Simulation summary

formula & symmetry & case & measured & theory & remark & result \\
\hline
Hg1 In2 Se3 Te1 & Cm, #8 & - & - & PBEsol & - & bulk modulus 32 GPa \\
O5 S1 Sc2 Sr3 & P4/mmm, #123 & (001) biaxial strain, ε = +1.5% & - & AM05 & - & energy relative to the unstrained cell 5.276 meV/atom; mean in-plane stress, positive in tension 3.460 GPa \\
B2 Ca1 Ge1 O6 & R$\bar{3}$, #148 & - & - & PBEsol & - & calculated smallest direct gap 4.883 eV \\
Mn2 Ta1 & I4/mmm, #139 & - & - & HSE06 & without LO-TO splitting & top optical phonon 359 cm⁻¹ \\
Ga1 Mg1 Pd4 Zn2 & P4/mmm, #123 & - & - & optPBE-vdW & - & density of states within about 0.2 eV of the Fermi level 0.297 states/eV per atom \\
C2 Si1 Ta2 Zr1 & P6$_{3}$mc, #186 & - & - & MACE-MPA-0 (machine-learned potential) & - & lowest optical phonon at the zone centre (negative if imaginary) 54.99 cm⁻¹ \\
Al1 As4 B3 & R3m, #160 & pressure: 10 GPa & - & AM05 & - & density of states within about 0.2 eV of the Fermi level 0.134 states/eV per atom \\
Sr2AlNbO6 & Fm-3m & +0.5% biaxial strain in the (110) plane & unstrained Sr2AlNbO6 (Fm-3m): static permittivity 19 (ceramic, at 8.3 GHz, sintered in oxygen) & r2SCAN & - & static permittivity 26.7 \\
Al1 Co7 & Fm$\bar{3}$m, #225 & +1.5% [001] uniaxial strain, lateral dimensions fixed & - & MEAM (force field) & without LO-TO splitting & top optical phonon 300 cm⁻¹ \\
Al3 Bi4 Ga1 O12 & P$\bar{1}$, #2 & - & - & PBEsol & - & volume 11.0 Å³ per atom \\
Ni4 O8 Si1 Sn1 & F$\bar{4}$3m, #216 & - & - & HSE06 & - & density 5.904 g/cm³; mean distance to the nearest neighbour 1.862 Å; lattice constant a 8.307 Å; mean distance from Si to its 4 nearest neighbours 1.671 Å; mean distance from Sn to its 4 nearest neighbours 1.937 Å \\
Ag1 Au1 Te2 & P3m1, #156 & - & - & SevenNet-l3i5 (machine-learned potential) & without LO-TO splitting & top optical phonon 152 cm⁻¹ \\
Ba1 Ca1 La2 O5 & Immm, #71 & - & - & vdW-DF-cx & - & mean electron mass 0.80 electron masses \\
Al1 Ga2 Mg1 Sr1 & I$\bar{4}$m2, #119 & - & - & PBEsol & without LO-TO splitting & top optical phonon 267 cm⁻¹ \\
Cd2 Hg2 Mg2 S1 Te5 & C2, #5 & - & - & r2SCAN & - & mean electron mass 0.10 electron masses \\
tetragonal barium dioxide & I4/mmm, #139 & under +4.5% shear between [001] and [110] & unstrained BaO2 (I4/mmm): refractive index 1.775 (at 589 nm, middle principal value) & PBEsol & - & lowest optical phonon at the zone centre (negative if imaginary) 162.4 cm⁻¹; mean electronic relative permittivity 3.685; long-wavelength refractive index (mean over directions) 1.920 \\